Calculated properties

crystal  symmetry  theory  magnetic moment [μB/atom]
Ti3FeCoIr  #139  LDA  0.2
Ru6Co6Cu3Ni  #42  PBEsol  0.6
Co2P2O7  #12  HSE06  0.5
VPt2Si3  P-4m2  PBEsol  0.1